LAK on r2SCAN geometries predicts that an O atom (bonded to 3 Ga at 1.86 to 1.88 Å) (the 3rd highest in coupling of 3 such) in non-crystalline Ga-Zn oxide of metal composition Ga:Zn = 2:1 (defect-free, melt-quenched sample 8) (remark: such values missed their lab check; a learned potential made the glass) has a ¹⁷O quadrupolar coupling constant C_Q of 4.85 MHz.
LAK on r2SCAN geometries gives an O atom (bonded to 3 Ga; 3.27 Å from the defect) at an O vacancy holding one H (charge -1; as H on metal; the missing O was bonded to 2 Ga and 1 Zn; nearest metals Ga at 1.4 Å, Ga at 1.8 Å, Zn at 2.8 Å, Ga at 3.2 Å and Ga at 3.3 Å) in non-crystalline Ga-Zn oxide of metal composition Ga:Zn = 5:1 (remark: such values missed their lab check; a learned potential made the glass; metals trap two of the electrons) a ¹⁷O quadrupolar coupling constant C_Q of 4.27 MHz.
LAK on r2SCAN geometries predicts that an O atom (bonded to 3 In; 3.66 Å from the defect) at an O vacancy with one H 2.5 Å away (charge -1; as H on metal; the missing O was bonded to 3 In; the metals nearest to the vacant site are In at 1.7 Å, In at 2.0 Å, In at 2.5 Å, In at 3.3 Å and In at 4.0 Å) in am-In2O3 (remark: such values missed their lab check; a learned potential made the glass; it may ionize in a larger cell; metals trap two of the electrons, and in HSE06 such forms are almost never as stable as charge +1) has a ¹⁷O quadrupolar coupling constant C_Q of 4.00 MHz.
r2SCAN with semicore states predicts that an O atom (bonded to 3 In at 2.09 to 2.10 Å) in non-crystalline In-Ga oxide of metal composition In:Ga = 3:1 (defect-free, melt-quenched sample 7) (remark: such values missed their lab check; a learned potential made the glass) has a ¹⁷O quadrupolar coupling constant C_Q of 3.64 MHz.
LAK on r2SCAN geometries gives an O atom (bonded to 1 In and 3 Zn at 1.95 to 2.25 Å) in amorphous phase of In-Ga-Zn-O with 2:1:3 cation stoichiometry (defect-free, melt-quenched sample 7) (remark: such values missed their lab check; a learned potential made the glass) a ¹⁷O quadrupolar coupling constant C_Q of 1.97 MHz.
LAK on r2SCAN geometries gives an O atom (bonded to 1 Ga and 2 Zn; to 2 Ga and 2 Zn without the defect; 3.58 Å from the defect) at interstitial H (charge +1; as a hydroxyl; nearest metals Ga at 2.4 Å, Zn at 2.5 Å, Ga at 3.2 Å, Ga at 3.3 Å and In at 3.4 Å) in amorphous InGaZnO4 quenched at 270 K/ps (remark: such values missed their lab check; a learned potential made the glass) a ¹⁷O quadrupolar coupling constant C_Q of -4.39 MHz.
LAK on r2SCAN geometries predicts that an O atom (bonded to 3 Ga and 1 Zn; 3.76 Å from the defect) at interstitial H (charge -1; as H on metal; nearest metals Zn at 1.8 Å, In at 1.9 Å, Ga at 2.9 Å, Zn at 2.9 Å and In at 3.1 Å) in amorphous phase of In-Ga-Zn-O with 1:4:1 cation stoichiometry (remark: such values missed their lab check; a learned potential made the glass; usually not the lowest form at this charge) has a ¹⁷O quadrupolar coupling constant C_Q of 2.26 MHz.
r2SCAN with semicore states predicts that an O atom (bonded to 2 In and 1 Ga at 1.88 to 2.09 Å) in non-crystalline In-Ga oxide of metal composition In:Ga = 1:5 (defect-free, melt-quenched sample 7) (remark: such values missed their lab check; a learned potential made the glass) has a ¹⁷O quadrupolar coupling constant C_Q of 5.88 MHz.